TASK gives defect complex of C_O and H near the interface of amorphous Al₂O₃ on amorphous In₃GaZn₂O₈ (5.3 Å into the a-In₃GaZn₂O₈ from interface 1) (remark: one site in one model; shallow levels aren't counted; the passivant doesn't stay bonded at the defect; includes a wider rearrangement of the stack; its depth differs with its charge) a stable charge state q at E_F = E_V (amorphous In₃GaZn₂O₈) of 7 e and a charge state of lowest formation energy at the conduction band minimum of amorphous In₃GaZn₂O₈ of 5 e.

r²SCAN molecular dynamics gives one impact of a neutral 5 eV F atom on Si(100)-(2×1), with one Cl on each dimer atom (incident along the normal, on a line that passes 1.91 Å from Si 1.2 Å below the top and 0.14 Å from Si 2.5 Å below the top, slab at 0 K, depths below the host's highest atom, negative above it) (remark: one trajectory, not a mean) a distance from the projectile to the nearest atom at 50.4 fs of 2.31 Å, a distance from the projectile to the nearest atom at 57.8 fs of 1.92 Å, a distance from the projectile to the nearest atom at 68.1 fs of 1.37 Å, a distance from the projectile to the nearest atom at 137.7 fs of 1.76 Å, a distance from the projectile to the nearest atom at 179.2 fs of 1.83 Å and a distance from the projectile to the nearest atom at 262.7 fs of 1.78 Å.

hybrid DFT (HSE06) predicts that a Clᵢ center in gallium(III) antimonide (in the energetically most favorable arrangement on its migration route) (remark: a rival form or path lies close; not checked against measurements) has a one third of the trace of the isotropic elastic dipole tensor, Tr(P)/3, in the -1 charge state with the Fermi energy at the valence-band edge (positive if the defect expands the lattice) of 7.8 eV.

LAK on r²SCAN geometries gives an O atom (bonded to 3 In at 2.05 to 2.15 Å) (the higher in coupling of 2 such) in a-In₂O₃ (non-defective cell, melt-quench realization 7) (remark: such values missed their lab check; a learned potential made the glass) an electric quadrupole coupling constant C_Q of the O-17 nucleus of 4.92 MHz.

r²SCAN+rVV10 gives monoclinic (P21/c) Hf0.5Zr0.5O2 with La on 6.25% of the cation sites and W on 3.12% of the cation sites (stress-free, one quasi-random Zr15Hf14La2WO64 cell) a ρ of 7.867 g/cm3 and an effective frequency of the polar phonons of 329 cm^-1.

ωB97M-V/C-PCM//B3LYP-D4 with no outer waters and a literature proton hydration energy gives the aqueous equilibrium [Cu(C10H13N2O8)(H2O)]²⁻ ⇌ [Cu(C10H12N2O8)(H2O)]³⁻ + H⁺ (ligand, in any protonation state: ethylenediaminetetraacetate) (remark: the same calculation in ωB97M-V/SMD missed its lab check) a pK_a at 25 °C of 10.4.

one-shot HSE06 on r²SCAN+rVV10 orbitals and geometries gives a substrate-free ZrO₂ film 6 cation layers thick, cut parallel to the (001) plane of the monoclinic P21/c crystal (2×1 surface cell, unpassivated surfaces, 2 Sc_Zr and 1 V_O per 54 Å² supercell, dopants in the central layers of the slab) (remark: not checked against measurements; the doped film is only metastable; includes a rearrangement of a face) an E_sol, Sc from bixbyite Sc₂O₃, monoclinic ZrO₂ given off of 0.665 eV per Sc.

r²SCAN+rVV10 gives a ferroelectric Pca2_1 Hf₀.₅Zr₀.₅O₂(001) film sandwiched between Ti-terminated TiN(111) electrodes under short-circuit conditions (8 cation planes thick, ordered alloy, rock-salt TiN strained to fit the film, abrupt single-domain model, polarization counted from cubic fluorite, with Mo in place of the metal of the electrode's first plane at its top interface, polarized away from the top interface, planes counted from the interface that the polarization points away from) (remark: not checked against measurements; the film became distorted at an interface) a local density of states at the Fermi energy in cation plane 7 of 0.049 per eV per cation and a local density of states at the Fermi energy in cation plane 8 of 0.31 per eV per cation.

PBEsol on HSE06 geometries gives a nearest-neighbor Al_Zr–Y_Hf pair in ordered Hf₀.₅Zr₀.₅O₂ [Pc] (polar orthorhombic phase, Hf and Zr in alternate (001) planes, charge -1, spin 1/2, about C1 symmetry, nucleus: O with 2 Zr at 2.02 to 2.26 Å and 1 Hf at 2.14 Å, 2.59 Å from the atom with the most spin) (remark: this charge is never the stable one) an isotropic hyperfine parameter a for ¹⁷O of -9.87 MHz, an anisotropic ¹⁷O hyperfine coupling constant b (A∥ = a + 2b) of -18.1 MHz, a ¹⁷O quadrupolar coupling constant C_Q of 1.67 MHz and a spin density integrated over the atom's Voronoi cell of 0.115 electrons.

PBEsol on HSE06 geometries gives a nearest-neighbor B_Mg–Na_Mg pair in magnesium monoxide (charge +1, spin 1/2, about C1 symmetry, nucleus: Mg with 6 O at 2.02 to 2.12 Å, 2.11 Å from the atom with the most spin) (remark: the isotropic part lacks core polarization) a ²⁵Mg Fermi contact term a_iso of 3.00 MHz and a b(²⁵Mg) = (A∥ − a)/2 of -0.53 MHz.

r²SCAN+rVV10 with PBEsol's Born charges and ε∞ gives perovskite SrTiO3 with 2 Pb for Sr in 8 formula units (one quasi-random cell, stress-free, space group Pm, pseudocubic axes a ≤ b ≤ c, single domain at 0 K and fixed strain) (remark: this method missed its lab check; the cell is polar, so this may be a frozen ferroelectric's response; omits the quantum motion that keeps real SrTiO3 non-polar) an ε_r along a between E = −1 and +1 MV/cm of 266, an induced polarization along the a axis at E = 1 MV/cm of 23.46 μC cm⁻² and an energy storage density (ESD) for a field of 1 MV/cm parallel to a of 7.12 J/cm³.

DFT (PBEsol) gives a random distribution of Rh on the Ir sublattice of iridium [Fm3̄m] (concentration of 5.8 per 100 host sites) a typical Rh–Rh nearest-neighbor distance of 3.45 Å, a typical distance d(Rh–Ir) to the closest Ir atom of 2.70 Å and a typical Ir–Ir nearest-neighbor distance of 2.70 Å.

DFT (r2SCAN) predicts that Eu-substituted Pbca Hf₀.₅Zr₀.₅O₂ (antipolar orthorhombic), Eu/(all cations) = 6.25%, compensating O vacancy site fraction = 1.56% (stress-free, Hf₁₅Zr₁₅Eu₂O₆₃ SQS supercell, one configuration) (remark: not checked against measurements) has an E − E_Pca2_1 of -8.4 meV per formula unit.

DD-PBE0 on HSE06 geometries predicts that a nearest-neighbor Sn_Ge–Hᵢ pair in germanium (at the measured lattice, charge 0, spin 1/2, about C3v symmetry, nucleus: Ge with 1 H at 1.64 Å, 3 Ge at 2.45 Å and 1 Sn at 2.84 Å, 2.84 Å from the atom with the most spin) (remark: this charge is never the stable one; sensitive to the k-mesh) has a spin density integrated over the atom's Voronoi cell of 0.036 electrons.

RPBE-D3(0) on r²SCAN+rVV10 geometries gives H/1H-WSe₂ (one H atom, free-standing monolayer, one top-side V_Se) (from-below landing configuration) a magnetic moment from the integrated net spin density of 1 μ_B.

HSE06 on r²SCAN geometries predicts that an O atom (bonded to 1 Ga and 3 Zn; 3.34 Å from the defect) at interstitial H (charge -1; as H on metal; nearest metals Zn at 1.7 Å, Zn at 1.8 Å, Zn at 2.9 Å, Zn at 3.0 Å and Ga at 3.1 Å) in non-crystalline Ga-Zn oxide of metal composition Ga:Zn = 1:5 (remark: such values missed their lab check; a learned potential made the glass; usually not the lowest form at this charge) has an electric quadrupole coupling constant C_Q of the O-17 nucleus of -2.52 MHz.

ωB97M-V//ωB97X-D3(BJ) gives the Cl⁻ + TaCl₃(NiPr₂) dissociation channel of isolated TaCl₄(NiPr₂)⁻ (remark: not checked against measurements) a dissociation energy D_0 of 2.07 eV.

r²SCAN ΔSCF on r²SCAN+rVV10 geometries predicts that a C atom (in C6H7N; bonded to 2 C and N) of reacted aniline (bonded to the surface, from which H2S came loose) on zinc-blende ZnS(110) with as many H₂S as top-layer Zn, one in three dissociated to SH and H (surface concentration Γ = 0.82 nm⁻²) (remark: its lab check passed, but had no case like this; the surface is metastable, as it has a lower form; other products may be lower) has a C 1s BE (vs. E_vac of the adsorbate-free surface, one-point calibration to experiment) of 290.61 eV.

rev-vdW-DF2 predicts that the reaction TiCpCl3* → Ti(cyclo[CCHCHCHCH])Cl3* + H* on Si-terminated C54-TiSi2(111) precovered with 8.8 Si per nm² (surface cell area 1.36 nm²) (remark: this method missed its lab check on clean surfaces' barriers; the barrier may be far too high, as the top wasn't joined to the reactant; no saddle, as the path falls straight to the products) has an activation energy along the proposed path, from the adsorbed reactant of 1.04 eV and an E_max of the proposed path vs. gas-phase reactant of 0.46 eV.

rev-vdW-DF2 predicts that the reaction Hf(HN(CH3)2)(N(CH3)2)3(NH2)* → Hf(N(CH3)2)3(NH2)* + HN(CH3)2* on Hf/N-terminated HfN(100) (remark: this method puts whole depositions too far uphill) has an energy change of the surface reaction, each species adsorbed on its own of -0.73 eV.

DFT (r2SCAN) gives diffusion of interstitial F in divanadium nitride [P3̄1m] (at the highest-energy saddle point for 3D diffusion, F coordinated by 5 V and 3 N) a shortest fluorine-vanadium distance of 1.92 Å, a shortest fluorine-nitrogen distance of 2.14 Å, a distance from F to the nearest ideal V lattice site of 1.45 Å and a jump length of F of 3.13 Å.

optB88-vdW//rev-vdW-DF2 gives the reaction Ru(CO)4* → Ru(CO)3* + CO* on Ru/Si-terminated CsCl-type RuSi(110) precovered with 10.3 H per nm² (surface cell area 0.97 nm²) (remark: the same calculation in rev-vdW-DF2 missed its lab check on clean surfaces' barriers; the layer rearranges into a higher form than its reference, and a lower one may exist; only an estimate, as no saddle converged; the clean surface's value is doubtful) a transition-state energy relative to that on the clean surface, both referenced to the gas phase of 0.36 eV.

r²SCAN+rVV10 gives a Siᵢ center in GeAsSe [Pnna] (remark: the spin is unsure; a lower state may be missing) an unpaired-electron count n_unp at a net charge of -1 of 1 and an unpaired-electron count n_unp at a net charge of -2 of 0.0.

r²SCAN+rVV10 gives the band of the antisymmetric deformation of CH3 bonded to C (2 modes per cell) at the reacting site after the step O-SiMe3* + ZnEt2 → O-ZnEt* + SiMe3Et (earlier: SiMe3(NMe2) binds at O-H and loses NMe2 as HNMe2) on α-cristobalite SiO2(101) with 4.9 single silanols per nm² (1.6 nm² cell) (remark: such values missed their lab check in r2SCAN+rVV10; the product may have lower forms) a lowest harmonic normal-mode frequency within the band of 1483 cm^-1 and a harmonic frequency ω of the band's highest-frequency mode of 1504 cm^-1.

hybrid DFT (HSE06) predicts that a Cd_Si center in zircon (ZrSiO₄) has a minimum Cd–O interatomic distance in charge state +2 of 2.02 Å, a Cd off-site displacement, q = +2 of 1.70 Å, a minimum Cd–O interatomic distance in charge state +1 of 1.98 Å, a Cd off-site displacement, q = +1 of 1.39 Å, a minimum Cd–O interatomic distance in charge state -2 of 2.00 Å and a Cd off-site displacement, q = -2 of 0.02 Å.

binary-encounter-Bethe (BEB) theory on G0W0 levels//ωB97X-D3(BJ) predicts that gaseous Fe(CO)2(NO) (name: dicarbonyl(nitrosyl)iron) (remark: not checked against measurements; spin-contaminated) has a Maxwellian electron-impact ionization rate coefficient at T_e = 2 eV of 5e-16 m³/s, a Maxwellian electron-impact ionization rate coefficient at T_e = 3 eV of 3e-15 m³/s, a Maxwellian electron-impact ionization rate coefficient at T_e = 5 eV of 1.6e-14 m³/s and a Maxwellian electron-impact ionization rate coefficient at T_e = 10 eV of 8.2e-14 m³/s.

TASK on r²SCAN+rVV10 geometries predicts that a slab of Pca2_1 Hf₀.₅Zr₀.₅O₂(111) in contact on both sides with the (111) surface of short-circuited rhodium electrodes (6 cation planes thick, ordered alloy, fcc Rh strained to fit the film, abrupt single-domain model, polarization counted from cubic fluorite, with 1/2 F added for each outermost cation at its top interface, polarized toward the top interface) (remark: the same calculation in HSE06 missed its lab check; rough, as the potential in the film isn't linear; the film became distorted at an interface) has an n-type Schottky barrier with polarisation pointing away from the interface of 2.66 eV, an n-type Schottky barrier with polarisation pointing towards the interface of 2.95 eV, an E_F − E_V at the interface that the polarisation points away from of 2.74 eV and a Φ_p (P pointing toward the interface) of 2.45 eV.

a collision-limit estimate on PBE0-D3(BJ) gives the gas-phase reaction Ru(CO)4(PEt3) → Ru(CO)4 + PEt3 (remark: not checked against measurements) a common logarithm of an upper bound on the high-pressure-limit rate constant in s⁻¹ at 200 °C of -2.7 and a common logarithm of an upper bound on the high-pressure-limit rate constant in s⁻¹ at 300 °C of 1.2.

transition-state theory on RPBE with r²SCAN+rVV10's prefactor predicts that an adsorbed W monomer at a type-B step (triangular microfacet) on Mg(0001) (remark: the same calculation in r2SCAN+rVV10 missed its lab check on barriers; the adatom is metastable, as it's lower once it enters or rearranges the surface; functionals disagree on its spin; only a scale, as the barrier is under 3 kT) has a hop frequency per pathway on the terrace at 25 °C of 5.8e+10 s⁻¹, a hop frequency per pathway on the terrace at 100 °C of 1.1e+11 s⁻¹, a hop frequency per pathway on the terrace at 250 °C of 2.1e+11 s⁻¹ and a hop frequency per pathway on the terrace at 400 °C of 3.1e+11 s⁻¹.

rev-vdW-DF2 predicts that SiCl₂F₂ adsorbate on the Si-terminated (021) surface of ZrSi₂ (axis setting c < a < b) has a F–Si bond length in the adsorbate of 1.58 Å and a Si–Cl bond length in the adsorbate of 2.02 Å.

hybrid DFT (HSE06) gives F_O in amorphous In-Ga oxide (In:Ga = 1:1) (at an O site with original Ga–O bonds of 1.98 and 2.04 Å and In–O bonds of 2.16 and 2.54 Å) (remark: a learned potential made the glass; not checked against measurements; one site in one model) a Fermi level, counted upwards from the conduction band minimum, at which the ion takes two electrons and parts into a neutral O vacancy and a distant ion (charge +1) of 0.88 eV.

harmonic transition-state theory on r²SCAN+rVV10//rev-vdW-DF2 predicts that the surface reaction HCOOH_ads → HCOO_ads + H_ads on Mo(110) with 6.2 × 10¹⁴ cm⁻² of preadsorbed O (surface cell area 1.12 nm²) (remark: the same calculation in rev-vdW-DF2 missed its lab check on clean surfaces' barriers; the barrier may be too high, as the path starts above the reactants' lowest state) has a log10(k_1/s⁻¹), forward step, T = 200 °C of 8.5, a log10(k_1/s⁻¹), forward step, T = 300 °C of 9.5 and a log10(k_1/s⁻¹), forward step, T = 400 °C of 10.3.